An inhibitor layer of pinacolborane (bound by HBpin + H* → BC6H12O2* + H2) on amorphous Al2O3 with 7.2 OH per nm² (1.11 nm² cell) was studied in optB88-vdW//r2SCAN+rVV10 (remark: r2SCAN+rVV10 missed its lab check on layers' densities and losses; one patch of a glass that a learned potential made; the slab has a lower form), where its coverage at saturation, defined by site exhaustion or by further molecules gaining over 0.6 eV less than the first equals 2.7 molecules per nm².

Within RPBE//r2SCAN+rVV10, an inhibitor layer of hexanethiol (bound by HexSH → C6H13S* + ½ H2) on pristine Cu(111) (1.48 nm² cell) (remark: r2SCAN+rVV10 missed its lab check on layers' densities and losses) is found to have a coverage at saturation, defined by site exhaustion or by further molecules gaining over 1.3 eV less than the first of 6.1 molecules per nm².

Within ωB97M-V//r2SCAN+rVV10, an inhibitor layer of 1,3-dimethylimidazol-2-ylidene (bound by IMe + H* → C5H9N2*) on amorphous SiO2 with 4.1 OH per nm² (1.45 nm² cell) (remark: r2SCAN+rVV10 missed its lab check on layers' densities and losses; one more molecule would fit; one patch of a glass that a learned potential made; the slab has a lower form) is found to have a coverage at saturation, defined by site exhaustion or by further molecules gaining over 0.6 eV less than the first of 0.7 molecules per nm².

An inhibitor layer of 1,2,4-triazole (bound by triazole + OH* → C2H2N3* + H2O) on amorphous HfO2 with 6.7 OH per nm² (1.19 nm² cell) was studied in HSE06-D3(BJ)//r2SCAN+rVV10 (remark: r2SCAN+rVV10 missed its lab check on layers' densities and losses; one patch of a glass that a learned potential made), where its coverage at saturation, defined by site exhaustion or by further molecules gaining over 0.8 eV less than the first equals 4.2 molecules per nm².

Within RPBE//r2SCAN+rVV10, an inhibitor layer of butylsilane (bound by SiH3(nBu) → SiC4H10* + H2) on pristine Ru(0001) (1.57 nm² cell) (remark: r2SCAN+rVV10 missed its lab check on layers' densities and losses; some protons have moved) is found to have a coverage at saturation, defined by site exhaustion or by further molecules gaining over 2.0 eV less than the first of 5.1 molecules per nm².